DFT results

r2SCAN predicts that BaFeNiCuGe2 (P-6m2) has a net magnetic moment of 0.00 μB/atom. r2SCAN+rVV10 predicts that Bi2Sr5Te2 (P21/c, monoclinic) has a net magnetic moment of 0.00 μB/atom. PBEsol predicts that Al2BaHfOs3PdZr (Pmmn, orthorhombic) has a net magnetic moment of 0.00 μB/atom. rev-vdW-DF2 predicts that HfSe3 (Pbcn) has a net magnetic moment of 0.00 μB/atom. r2SCAN predicts that Ni2Pd5 (I4/mmm, tetragonal) has a net magnetic moment of 0.46 μB/atom. r2SCAN gives delafossite CrO2Pd a net magnetic moment of 0.00 μB/atom. PBEsol gives Br2C3ScZr3 (P2/m, monoclinic) a net magnetic moment of 0.00 μB/atom. r2SCAN+rVV10 predicts that Ag2In2Te4Ti (P42/mcm, tetragonal) has a net magnetic moment of 0.00 μB/atom. r2SCAN+rVV10 gives Zn2InNbN4 (Pm) a net magnetic moment of 0.00 μB/atom. r2SCAN predicts that Hf9N16Si8 (P31m, trigonal) has a net magnetic moment of 0.00 μB/atom. HSE06 gives tricalcium phosphate (Ca3(PO4)2) (R-3m, rhombohedral) a net magnetic moment of 0.00 μB/atom. r2SCAN gives Hf4Ta2TlPbB8 (P3m1) a net magnetic moment of 0.00 μB/atom. r2SCAN predicts that C2Cl2O2Ru (C2/c, monoclinic) has a net magnetic moment of 0.00 μB/atom. r2SCAN gives Pt3Ga2Si4 (Pmmn) a net magnetic moment of 0.00 μB/atom. HSE06 gives ordered ThGe0.5Si1.5 (Imm2, orthorhombic) a net magnetic moment of 0.00 μB/atom. r2SCAN gives NbPtSn (F-43m, cubic) a net magnetic moment of 0.33 μB/atom.